[r²SCAN+rVV10 with HSE06 band edges] R-3c Ga2O3 (0001)/P4_2/mbc SeO2 (100) heterostructure: valence-band offset (film minus the substrate) = 2.82 eV, conduction-band offset (film minus the substrate) = 2.43 eV
[r2SCAN] La3Hf gate electrode on HfO2 (remark: a learned potential made the glass): work function of the separated electrode = 2.815 eV
[r²SCAN+rVV10] P4/nmm LaOF (100) deposited on Pm-3m FeCo (110) (remark: this method missed its lab check): out-of-plane optical permittivity ε_∞,⊥ of the film = 3.55
[a dielectric-dependent hybrid + SOC] SrSnO3/BiScO3 interface, pseudomorphic on SrSnO3(001): valence-band offset (first layer minus the second layer) = -1.360 eV, calculated bandgap of the first layer = 4.281 eV, calculated bandgap of the second layer = 3.468 eV
[a dielectric-dependent hybrid + SOC] LaScO3/Sr0.5Pb0.5Sn0.75Ge0.25O3 interface, pseudomorphic on PbHf0.25Sn0.75O3(001): valence-band offset (first layer minus the second layer) = -0.463 eV, calculated bandgap of the first layer = 6.138 eV, calculated bandgap of the second layer = 2.765 eV
[r²SCAN with HSE06's opening] a-SiO2/largely crystalline HfO2 stack with a dipole layer of 75% Dy/25% Ce oxide (remark: a learned potential made the glass; 4f levels left out): calculated band gap E_g of the slab = 2.946 eV
[r²SCAN+rVV10] Nb(110) on Nb2C(0001) (anti-CdI2 structure): ideal work of separation = 5.07 J/m^2, adhesion energy W_ad (capped at twice the metal's surface energy) = 4.96 J/m^2, contact angle θ = 0 degrees, interface spacing = 2.45 angstrom
[r²SCAN+rVV10] Pd (001) deposited on WO3 (010): interface spacing = 1.61 angstrom